With r2SCAN molecular dynamics, we obtain for the recoil ejection of HfF from the surface of rearranged form of amorphous HfO2 with F, then modified (O replaced by 2 F: 1.7 per nm²) (kick along the outward normal to the group HfF as a whole, which has 1 Hf-O and 6 Hf-F bonds to the surface and whose Hf lies 1.76 Å below the highest atom, 1.19 nm² cell at 0 K, one trajectory after a recoil of 16.27 eV, the departing fragment being the kicked atoms with any ligands that hung on them, less any that have broken away) (remark: may be off, as the trajectory didn't conserve energy well; a learned potential made the glass) a rise of the departing fragment at 143.41 fs of 3.52 Å, a rise of the departing fragment at 166.9 fs of 4.01 Å and a rise of the departing fragment at 193.82 fs of 4.56 Å.